When Ge₄Pd₅Pt₄ (space group P-1) is calculated with HISS, the density of states within about 0.4 eV of the Fermi level is 0.234 states/eV per atom.
We ran r2SCAN+SOC on the (10-10) Rh₃SiY₂ surface (space group P6₃/mmc) (slab thickness = 9.5 Å) (remark: doubtful: it includes the strain energy of another functional's geometry) and found that its surface energy is 1.74 J/m2.
When the (010) surface of Sr2CaGa2Ge2 (space group Immm) (9.2 Å film) is calculated with DFT (r2SCAN), the work function is 3.37 eV.
We ran DFT (r2SCAN) on a neutral oxygen monovacancy (site 1 of 2) in FeO₆Sb₂ (space group P4₂/mnm) (supercell of 36 atoms) and found that its mean outward shift of the defect site's first shell of neighbours is -0.043 Å and its largest shift of a host atom is 0.166 Å.
When a substitutional silicon impurity at the gallium site (next to 4 As) in As₂Ga₂InN (space group Imm2) (Si doping level: 10%) is calculated with OFR2, the density of states within about 0.4 eV of the Fermi level is 0.125 states/eV per atom.
When SrCa2LaNi8 (space group R3m) is calculated with DFT (r2SCAN), the density is 6.836 g/cm³, the mean distance to the nearest neighbour is 2.669 Å, the lattice constant a is 5.097 Å, the lattice constant c is 25.14 Å, the mean distance from Ca to its 16 nearest neighbours is 3.003 Å and the mean distance from Sr to its 16 nearest neighbours is 3.055 Å.
We ran DFT (PBEsol) on a substitutional gallium impurity at the boron site in BRu₂Si₂Y₂ (space group C2/m) (sublattice concentration 1/4) and found that its substitution energy is 1.63 eV.
We ran DFT (PBEsol) on Ni₃Sr₂ (space group Immm) and found that its bulk modulus is 60 GPa.
We ran r2SCAN+rVV10 on the (0 1 0) cation-ordered orthorhombic N₂TiZn surface (slab thickness = 13.0 Å) and found that its electron affinity is 2.55 eV.
When the (11-20) GaIn₃PSb₃ surface (space group R3m) (slab thickness = 4.4 Å) is calculated with HISS, the computed band gap is 1.98 eV.
When a substitutional nickel impurity at the palladium site in Ca₅GePd₂ (space group Fmmm) (sublattice concentration 1/8) is calculated with DFT (r2SCAN), the lattice constant a is 10.90 Å, the lattice constant b is 10.86 Å, the lattice constant c is 14.28 Å, the mean distance from the doped site to its 9 nearest neighbours is 2.971 Å and the change in volume per atom is -0.477 %.
When Au4C6Se3S3 (space group P1) is calculated with DFT (PBEsol) (remark: doubtful: the gap is so narrow that the bands may be inverted), the hole mass (harmonic mean over directions) is 0.268 m_e.
When a neutral Ru vacancy (site 1 of 2) in NbWRu2O8 (space group Pmmm) (36-atom cell) is calculated with DFT (r2SCAN), the mean outward shift of the defect site's first shell of neighbours is 0.152 Å and the largest shift of a host atom is 0.209 Å.
We ran PBEsol+DMFT on a (110) film of TiNiGe (about 8 Å thick (on the ordered crystal's own axes), with Si for the outermost Ge) and found that its largest lasting moment of a d shell in the paramagnet is 0.234 μB and its largest instantaneous moment of a d shell is 1.655 μB.
When the (10-10) surface of MgZrSb2 (space group P-3m1) (7.1 Å film) is calculated with DFT (r2SCAN), the ionization potential is 4.75 eV.
We ran HISS on AsPdSr (space group P6₃/mmc) and found that its density of states within about 0.2 eV of the Fermi level is 0.261 states/eV per atom.
When HfMg₃Ni₄ (space group P4/mmm) is calculated with hybrid DFT (HSE06), the computed band gap is 0.00 eV.
When the (11-20) CuPt₃ surface (space group R-3m) (slab thickness = 5.4 Å) is calculated with AM05, the work function is 5.18 eV.
We ran rVV10 on Ge₃S₂Se (space group P2₁/m) and found that its formation energy is -0.34 eV/atom.
We ran r2SCAN+rVV10 on the (11-20) AuCsF₆ surface (space group R-3m) (slab thickness = 8.1 Å) and found that its surface energy is 0.16 J/m2.
When a neutral Zn vacancy (site 3 of 4) in Mg3ScZn8 (space group P3m1) (36-atom cell) is calculated with hybrid DFT (HSE06), the density of states within about 0.4 eV of the Fermi level is 0.295 states/eV per atom.
We ran DFT (r2SCAN) on a nanosheet of Ge₂PtS₂Te₂ (space group C2/m) (3 layers thick) and found that its electron affinity is 5.08 eV.
When the (0 0 1) AlCsSe₂ surface (space group C2/c) (slab thickness = 11.1 Å) is calculated with MACE-MPA-0 (machine-learned potential), the surface energy is 0.39 J/m2.
We ran DFT (r2SCAN) on a neutral tellurium monovacancy in As₂La₄SbTe (space group P2/m) (32-atom supercell, elemental reference states) and found that its formation energy is 4.60 eV.